{"compound": "CoKMnS3", "space_group": "P21/m", "method": "DFT-r2SCAN", "electrons per atom (filled shells, S 3p)": 4.9, "band centre from the valence band top (filled shells, S 3p) [eV]": -3.41}
{"compound": "SrCuAs2", "space_group": "P4/nmm", "method": "DFT-r2SCAN", "electrons per atom (filled shells, Cu 3d)": 9.7, "band centre from the Fermi level (filled shells, Cu 3d) [eV]": -2.92, "electrons per atom (filled shells, As 4s)": 1.8, "band centre from the Fermi level (filled shells, As 4s) [eV]": -10.60, "electrons per atom (filled shells, As 4p)": 4.1, "band centre from the Fermi level (filled shells, As 4p) [eV]": -2.61}